Compound; Space group; Case; Method; Result
K3NaN4O12; R-3; -; r2SCANh; calculated energy band gap 3.85 eV
LiOCN; R3m; -; DFT-PBE; volume 11.4 Å^3/atom
Al3CoLi6; P4/mmm; -; DFT-PBE; formation energy per atom -0.18 eV/atom
YMoIBr5; F222; -; DFT-r2SCAN; formation energy per atom -1.38 eV/atom
Mo2EuNaO8; I-4; -; DFT-r2SCAN; formation energy per atom -2.48 eV/atom
LiGdMgSn; F-43m; -; DFT-r2SCAN; "modulus of rigidity 15.1 GPa; Young's modulus of elasticity 40 GPa"
CuLaSb2; P4/nmm; no spin; DFT-r2SCAN; "modulus of rigidity 28 GPa; Young's modulus of elasticity 73 GPa"
IrBeCaO5; C2/c; -; DFT-r2SCAN; calculated min. direct gap 0.50 eV
WCuCsSe4; P4/n; -; r2SCAN+rVV10; calculated energy band gap 1.34 eV
BPS3; R-3; -; r2SCANh; formation energy per atom -0.41 eV/atom
WTi2O7; P2_1/m; -; r2SCAN+rVV10; formation energy per atom -2.91 eV/atom
Fe3Co2Cs3O10; C2; -; r2SCAN linear response, Monte Carlo; Néel point calculated by the linear-response method 1442 K
LuKF4; Pmn2_1; -; DFT-r2SCAN; volume 13.8 Å^3/atom
InCu2Gd; Fm-3m; -; DFT-r2SCAN; "modulus of rigidity 39.4 GPa; Young's modulus of elasticity 103 GPa"
RhNiF6; R-3; -; r2SCAN+U; volume 11.9 Å^3/atom
CoFe2B; I-4; -; DFT-PBE; "calculated density 7.87 g cm⁻³; formation energy with respect to competing phases 30 meV atom⁻¹; cohesive energy per atom 5.49 eV/atom; total DOS at the Fermi energy 0.77 per eV per atom"
Li2U4O13; I4/mmm; -; r2SCAN+U; formation energy per atom -3.03 eV/atom
LiMn2SbO6; R3; -; DFT-r2SCAN; "maximum on-site magnetic moment 4.01 μB; magnetization 0.00 T; energy of the lowest non-ferromagnetic order relative to the ferromagnetic state -10 meV per magnetic atom"
LaVTeO6; P-421m; -; DFT-HSE06; calculated min. direct gap 4.16 eV
BiLi3S4; I-42m; -; r2SCANh; formation energy per atom -0.87 eV/atom
Ca5Mn4O10; C2/m; -; r2SCAN+U; net spin moment 0.00 μB/atom
TiFe2CoO6; R3; start: HSE06; spin-polarised G0W0@HSE06; energy of the lowest unoccupied d state relative to the CBM (G0W0 on HSE06) 0.00 eV
VNb4Rb5O15; P1; -; DFT-r2SCAN; net spin moment 0.00 μB/atom
CrAgKO4; Imma; -; r2SCAN+U; net spin moment 0.00 μB/atom